Computed values

1. gas-phase reaction Al(CH3)2I → Al(CH3)2 + I: PBE0-D3(BJ) (remark: not checked against measurements) reaction enthalpy at 298 K 354.8 kJ/mol, reaction entropy at 298 K and 1 bar 124 J/(mol K)
2. fluorinated β-Ga2O3(010) with 11.6×10¹⁴ F/cm², reaction Ga* + 3 F* + HBr(g) → Ga vacancy + GaF2Br(g) + HF(g) at a top Ga atom (originally bonded to 3 F and 2 O), 1.37 nm² cell: r2SCAN+rVV10 (remark: this method missed its lab check on which materials etch; the surface is metastable, as it has a lower form) overall reaction energy per atom removed 4.40 eV